First-principles data

We ran r2SCAN+rVV10 on CoV<sub>2</sub>S<sub>6</sub> [C2/m] and found that its largest spin magnetic moment in an atom-centered sphere is 1.23 μB.

We ran r2SCAN+rVV10 on calcium superoxide [P2/m] and found that its largest spin magnetic moment in an atom-centered sphere is 0.55 μB.

We ran r2SCAN on RbRhTeO<sub>6</sub> [P312] and found that its largest spin magnetic moment in an atom-centered sphere is 0.87 μB.

We ran r2SCAN on FePd<sub>2</sub>Se<sub>2</sub> [Ibam] and found that its largest spin magnetic moment in an atom-centered sphere is 2.75 μB.

When Fe<sub>4</sub>Rh<sub>5</sub>In [P4/mmm] is calculated with r2SCAN, the largest spin magnetic moment in an atom-centered sphere is 3.45 μB.

When EuPdIn<sub>4</sub> [Cmcm] is calculated with r2SCAN, the largest spin magnetic moment in an atom-centered sphere is 6.85 μB.

When Nb<sub>2</sub>O(PO<sub>4</sub>)<sub>2</sub> [Cmce] is calculated with r2SCAN, the largest spin magnetic moment in an atom-centered sphere is 0.44 μB and the min E(other magnetic orders) − min E(altermagnetic orders) is -21 meV per magnetic atom.

When RbIrPoO6 [P312] is calculated with r2SCAN, the largest spin magnetic moment in an atom-centered sphere is 0.86 μB.

When LiRhF<sub>6</sub> [R-3] is calculated with r2SCAN, the largest spin magnetic moment in an atom-centered sphere is 0.99 μB.

When FeClF<sub>6</sub> [P2<sub>1</sub>] is calculated with r2SCAN+U+rVV10, the largest spin magnetic moment in an atom-centered sphere is 4.06 μB, the average spin splitting in the highest 1 eV of occupied states is 0.035 eV, the average spin splitting in the lowest 1 eV of unoccupied states is 0.014 eV and the min E(other magnetic orders) − min E(altermagnetic orders) is 0.0 meV per magnetic atom.

When Zr<sub>2</sub>CoRh [Pmn2<sub>1</sub>] is calculated with r2SCAN, the largest spin magnetic moment in an atom-centered sphere is 0.99 μB, the average spin splitting in the highest 1 eV of occupied states is 0.051 eV, the average spin splitting in the lowest 1 eV of unoccupied states is 0.048 eV and the min E(other magnetic orders) − min E(altermagnetic orders) is 2.0 meV per magnetic atom.

We ran r2SCAN+rVV10 on CrPSe<sub>3</sub>S [C2/m] and found that its largest spin magnetic moment in an atom-centered sphere is 2.84 μB.

When BaCu(TeO3)2 [C2/c] is calculated with r2SCAN+U, the largest spin magnetic moment in an atom-centered sphere is 0.68 μB and the min E(other magnetic orders) − min E(altermagnetic orders) is -3.0 meV per magnetic atom.

When Ti5O9 [P-1] is calculated with r2SCAN+U, the largest spin magnetic moment in an atom-centered sphere is 0.61 μB.

We ran r2SCAN+U on K<sub>3</sub>NpPu<sub>2</sub>O<sub>9</sub> [Cm] and found that its largest spin magnetic moment in an atom-centered sphere is 3.44 μB.

When Ti<sub>2</sub>FeIn [P4/mmm] is calculated with r2SCAN, the largest spin magnetic moment in an atom-centered sphere is 2.15 μB.

We ran r2SCAN+U+rVV10 on CuSb<sub>2</sub>F<sub>8</sub> [C2/m] and found that its largest spin magnetic moment in an atom-centered sphere is 0.78 μB.

We ran r2SCAN on MnRhPtGa [I-4m2] and found that its largest spin magnetic moment in an atom-centered sphere is 3.93 μB.

When Fe<sub>2</sub>NiRh<sub>9</sub> [P4/mmm] is calculated with r2SCAN, the largest spin magnetic moment in an atom-centered sphere is 3.36 μB.

We ran r2SCAN+U on FeSe<sub>3</sub>O<sub>9</sub> [Cc] and found that its largest spin magnetic moment in an atom-centered sphere is 3.47 μB, its average spin splitting in the highest 1 eV of occupied states is 0.004 eV, its average spin splitting in the lowest 1 eV of unoccupied states is 0.029 eV and its min E(other magnetic orders) − min E(altermagnetic orders) is 0.1 meV per magnetic atom.

We ran r2SCAN on RaGdCuS<sub>3</sub> [Cmcm] and found that its largest spin magnetic moment in an atom-centered sphere is 6.95 μB and its min E(other magnetic orders) − min E(altermagnetic orders) is -0.5 meV per magnetic atom.

When manganese disilicide [P4/mmm] is calculated with r2SCAN, the largest spin magnetic moment in an atom-centered sphere is 0.78 μB.

When K<sub>2</sub>RuTe<sub>3</sub>O<sub>12</sub> [R-3m] is calculated with r2SCAN, the largest spin magnetic moment in an atom-centered sphere is 1.14 μB.

We ran r2SCAN on Ca<sub>2</sub>InIrO<sub>6</sub> [P2<sub>1</sub>/c] and found that its largest spin magnetic moment in an atom-centered sphere is 0.82 μB and its min E(other magnetic orders) − min E(altermagnetic orders) is -3.0 meV per magnetic atom.